DFT results

According to DFT (r2SCAN), Re$_2$Si (space group P6$_3$/mmc, no. 194) has a magnetization M of 0.00 Bohr magnetons per atom.
According to DFT (r2SCAN), BaHfB$_2$O$_6$ (space group R$\bar{3}$c, no. 167) has a magnetization M of 0.00 Bohr magnetons per atom.
At the r2SCAN+rVV10 level, BiScSb$_2$ (space group R$\bar{3}$m, no. 166) shows a magnetization M of 0.00 Bohr magnetons per atom.
At the DFT (r2SCAN) level, SrO$_2$C$_2$N$_2$ (space group Fdd2, no. 43) shows a magnetization M of 0.00 Bohr magnetons per atom.
According to r2SCAN+rVV10, ThMg2Ge2 (space group P-3m1) has a magnetization M of 0.00 Bohr magnetons per atom.
According to r2SCAN+rVV10, Na5AuBi2 (space group P-6m2) has a magnetization M of 0.00 Bohr magnetons per atom.
According to r2SCAN+rVV10, HgCu$_4$Te$_4$ (space group Immm, no. 71) has a magnetization M of 0.00 Bohr magnetons per atom.
According to DFT-LDA, Sn$_2$Cs$_2$O$_3$ (space group Pmmn, no. 59) has a magnetization M of 0.00 Bohr magnetons per atom.
According to DFT (PBEsol), Ru$_2$ThP$_2$ (space group P$\bar{3}$m1, no. 164) has a magnetization M of 0.00 Bohr magnetons per atom.
At the r2SCAN+rVV10 level, ThOF (space group F$\bar{4}$3m, no. 216) (remark: the magnetic order is undecided) shows a magnetization M of 0.22 Bohr magnetons per atom.
At the r2SCAN+rVV10 level, BiSrI (space group Imm2, no. 44) shows a magnetization M of 0.00 Bohr magnetons per atom.
At the DFT (r2SCAN) level, Ti$_2$Al$_5$NaO$_{12}$ (space group Pbam, no. 55) shows a magnetization M of 0.00 Bohr magnetons per atom.